First-principles data

| compound | system | functional | remark | polarization estimated from nominal ionic charges [μC/cm²] |
|---|---|---|---|---|
| anatase cell of 16 TiO$_{2}$ units with 3 V and 1 Li occupying Ti positions | lowest-energy config. found, stress σ = 0, s.g. P1, ideal anatase axes a ≤ b | r²SCAN+rVV10 | not checked against measurements; the cell is polar, so this may be a frozen ferroelectric's response; includes local shifts around the defects | 8.5 |
| perovskite BaTiO3 with 4 Na for Ba and 4 Nb for Ti in 8 formula units | one quasi-random cell, stress-free, space group Cc, pseudocubic axes a ≤ b ≤ c | r²SCAN+rVV10 | not checked against measurements; the cell is polar, so this may be a frozen ferroelectric's response; includes local shifts around the defects | 24.6 |
| anatase cell of 16 TiO$_{2}$ units with 1 Nd and 1 Ta occupying Ti positions | lowest-energy configuration found, zero stress, space group Pm, axes of the ideal anatase cell with a ≤ b | DFT (LDA) | not checked against measurements; functionals disagree on whether it's polar; the cell is polar, so this may be a frozen ferroelectric's response; includes local shifts around the defects | 6.2 |
| perovskite-phase CaTiO$_{3}$ with 2 neodymium substituted for calcium and 1 calcium vacancy for every 8 formula units | lowest-energy arrangement found, fully relaxed cell, space group Pmm2, pseudocubic a ≤ b ≤ c | DFT (LDA) | not checked against measurements; the perovskite cell's tilts and polarity may come from its cation order; the cell is polar, so this may be a frozen ferroelectric's response; includes local shifts around the defects | 25.8 |
| Ruddlesden-Popper Sr5Ti4O13 with 1 Pb for Sr in 2 formula units | stress-free, space group P1, the ideal Ruddlesden-Popper cell's axes a ≤ b | r²SCAN+rVV10 | not checked against measurements; the cell is polar, so this may be a frozen ferroelectric's response; includes local shifts around the defects | 4.7 |
| anatase TiO$_{2}$ co-doped with 1 P on Ti and 1 N on O sites per 16 formula units | lowest-energy config. found, stress σ = 0, s.g. P1, ideal anatase axes a ≤ b | DFT (LDA) | not checked against measurements; the cell is polar, so this may be a frozen ferroelectric's response; includes local shifts around the defects | 10.3 |
| TiO$_{2}$ in the rutile structure with Sc on 2 of the Ti sites and 1 O site left vacant in 8 formula units | (101) epilayer commensurately strained on MoO$_{2}$, most stable atomic arrangement identified, sp. gr. P1, crystallographic axes of ideal rutile | r²SCAN+rVV10 | not checked against measurements; the film keeps a shear from its dopants' order; undoped rutile TiO2 comes out much too soft; includes local shifts around the defects | 8.3 |
| CaTiO$_{3}$ (perovskite, 8 f.u. cell, 1 La in place of Ca, 1 Sc in place of Ti) | single stress-free SQS cell, P1, axes a$_{pc}$ ≤ b$_{pc}$ ≤ c$_{pc}$ | DFT (LDA) | not checked against measurements; the perovskite cell's tilts and polarity may come from its cation order; functionals disagree on how polar it is; the cell is polar, so this may be a frozen ferroelectric's response; includes local shifts around the defects | 1.5 |
| rutile TiO$_{2}$ with 1 Ti replaced by Ga and 1 by V in a supercell of 16 formula units | lowest-energy configuration found, relaxed to zero stress, space group Cm, parent rutile axes with a ≤ b | DFT (LDA) | not checked against measurements; the cell is polar, so this may be a frozen ferroelectric's response; undoped rutile TiO2 comes out much too soft; includes local shifts around the defects | 7.6 |
| BaTiO$_{3}$ (perovskite, 8 f.u. cell, 4 La in place of Ba, 4 Sc in place of Ti) | Cc structure, single quasi-random supercell, no applied stress, pseudo-cubic axes a, b, c from shortest to longest | DFT (LDA) | not checked against measurements; the cell is polar, so this may be a frozen ferroelectric's response; includes local shifts around the defects | 14.7 |
| (La, Na) co-doped CaTiO$_{3}$ perovskite (1 La and 1 Na on Ca sites per 8 f.u.) | lowest-energy configuration found, zero stress, space group Pm, pseudocubic axes with a ≤ b ≤ c | DFT (LDA) | not checked against measurements; the perovskite cell's tilts and polarity may come from its cation order; the cell is polar, so this may be a frozen ferroelectric's response; includes local shifts around the defects | 8.6 |
| BaTiO$_{3}$ perovskite with combined Bi_Ba and K_Ba substitution (1 and 1 per 8 f.u.) | zero-stress geometry in P4mm, lowest-energy atomic arrangement found, axes chosen so that a$_{pc}$ ≤ b$_{pc}$ ≤ c$_{pc}$ | DFT (LDA) | not checked against measurements; functionals give different space groups; the cell is polar, so this may be a frozen ferroelectric's response; includes local shifts around the defects | 28.8 |